- La₂NBi (space group P4/nmm), (100) slab, d_slab = 9.5 Å: BEEF-vdW electron affinity (EA) 2.75 eV
- Pd4Ag5 (space group I4/mmm), (001) surface, 7.9 Å film: DFT-LDA (remark: doubtful) mean density of states in a window of roughly ±0.2 eV centred on EF 0.540 states/eV per atom
- ZnPt₃Ca₂Si₄ (space group P4̄m2), neutral native Si interstitial (Siᵢ), 40-atom host supercell, chemical potentials taken from the elemental phases: OFR2 (remark: doubtful: it includes the strain energy of another functional's geometry) formation energy 2.44 eV
- double perovskite strontium aluminum tantalate, vanadium substitutional on Al, site fraction 1/4: DFT (PBEsol) total magnetic moment per cell 2 μB, maximum spin magnetic moment on a single atom 1.323 μB
- CaN₆ (space group Fddd), Se substitutional on N (Se(N)) (2-fold site), site fraction 1/36: DFT (PBEsol) substitution energy E_sub 3.78 eV
- ordered Mg₀.₈₇₅Zn₀.₁₂₅O (space group Cm), neutral Mg vacancy (V(Mg)) (site 6 of 7), supercell size: 32 atoms: HLE17 calculated largest energy gap near the Fermi level 3.120 eV, calculated HOMO-LUMO energy gap ΔEHL 0.500 eV
- Ca3W2N6 (space group I4/mmm), (101) surface, 3.8 Å film: r2SCAN meta-GGA mean distance to the closest neighbouring atom 2.010 Å, slab thickness d between the centres of the outermost atoms 3.437 Å, shortest interatomic contact 1.808 Å
- Nb₂ZrBaO₈ (space group P3̄m1): DFT (PBEsol) formation energy from the elements -2.95 eV/atom
- ordered Cs₀.₇₅Rb₀.₂₅Se₃ (space group P1): HSE06 hybrid DFT average distance from Rb to its 11 nearest neighbors 3.837 Å
- InBi₂Se₄I (space group C2/m), neutral Kr at an interstitial site (Krᵢ), 24-atom host supercell, chemical potentials taken from the elemental phases: DFT (PBEsol) formation energy 2.18 eV
- PrCsS₂ (space group R3̄m), (112̄0) slab, d_slab = 4.2 Å: HSE06 hybrid DFT (remark: doubtful: this k-mesh is coarse for a metal) electron affinity (EA) 1.44 eV
- CdAg₂P₂S₆ (space group C2/c), 2D slab, 2-layer stack: rVV10 (remark: doubtful) mh* (harmonic average over directions) 0.812 m_0
- NiV₂TiSi₂ (space group R3̄m), neutral Ti vacancy (Vac(Ti)), 24-atom host supercell, chemical potentials taken from the elemental phases: HSE06 hybrid DFT (remark: doubtful: it includes the strain energy of another functional's geometry) formation energy 4.14 eV
- Ti4C2O (space group C2/m), (001) surface, 4.6 Å film: HSE06 hybrid DFT work function Φ 4.72 eV
- Ag2HgGeO2Te2 (space group C2): r2SCAN meta-GGA Hill-averaged shear modulus GH 14.49 GPa, VRH-averaged elastic modulus E 40.16 GPa, highest Γ-point phonon frequency of the simulation cell 701.2 cm^-1, Voigt-Reuss-Hill Poisson ratio ν_VRH 0.385, longitudinal wave speed cL in a polycrystal 3.242 km s⁻¹, vt (polycrystal) 1.400 km s⁻¹
- NpOs2Si2 (space group I4/mmm): r2SCAN-L mean density of states in a window of roughly ±0.2 eV centred on EF 0.683 states/eV per atom, spin polarization near the Fermi level 18.09 %, maximum spin magnetic moment on a single atom 3.497 μB
- B1 silver(I) chloride, (001) slab, d_slab = 13.6 Å: PBE0@PBE calculated direct band gap 4.652 eV; vs experiment: bulk AgCl (Fm-3m): smallest direct gap = 5.15 eV
- ZnPd₃Mg₂ (space group P4/mmm), (110) slab, d_slab = 8.4 Å: DFT-LDA (remark: doubtful: it includes the strain energy of another functional's geometry) specific surface energy 1.65 J/m²
- PdPt₂Ti₂ (space group P4/mbm), Ir substitutional on Pt (Ir(Pt)), site fraction 1/12: SevenNet-l3i5 (machine-learned potential) substitution energy E_sub 0.13 eV
- BaSrAgSbO6 (space group I-4): DFT-LDA atomic volume 13.4 Å³ per atom
- Ge₇C (space group Pmm2): r2SCAN meta-GGA lattice parameter a 3.814 Å, b-axis length 7.672 Å, c-axis length 5.398 Å
- Ga₂Mg₄Sr (space group Cmmm), (100) slab, d_slab = 9.0 Å: r2SCAN meta-GGA work function Φ 3.33 eV
- HfBa₂S₂Se₂ (space group I4/mmm), (100) slab, d_slab = 12.3 Å: TASK calculated direct band gap 1.702 eV
- Li2BaP2 (space group Fmmm): PET-OMAD-S (machine-learned potential) atomic volume 19.3 Å³ per atom
- Ag₈Au (space group I4/mmm), (110) slab, d_slab = 6.1 Å: r2SCAN+SOC (remark: doubtful: it includes the strain energy of another functional's geometry) specific surface energy 1.06 J/m²
- Al₂IrSc (space group Cmcm): r2SCAN-L mean density of states in a window of roughly ±0.2 eV centred on EF 0.564 states/eV per atom
- ordered MoAs₀.₇₅P₀.₂₅ (space group Pm), neutral native As interstitial (Asᵢ), supercell size: 32 atoms: HSE12s mean density of states in a window of roughly ±0.4 eV centred on EF 0.457 states/eV per atom
- Zn₁₁PdLa (space group P1̄): DFT (PBEsol) lattice parameter a 5.043 Å, b-axis length 6.798 Å, c-axis length 6.800 Å
- Pb₃Zr₅O (space group P6₃/mcm), neutral Pb vacancy (V(Pb)), supercell size: 36 atoms: r2SCAN-L mean density of states in a window of roughly ±0.4 eV centred on EF 0.628 states/eV per atom
- CuPtCe₂Mg₄ (space group Amm2): PBEsol+SOC magnetization M 0.18 μB per atom
- ordered InTe₀.₅Se₀.₅ (space group P3̄m1), 2D slab, 2-layer stack: evGW0@r2SCAN calculated direct band gap 2.178 eV
- Pt₃NiPd₈ (space group P1): EAM (force field) (remark: doubtful: the cell and its end members may not have kept one structure) formation energy referenced to the C2/m phases of Pd₂Ni and Pd₂Pt -6.772 meV/atom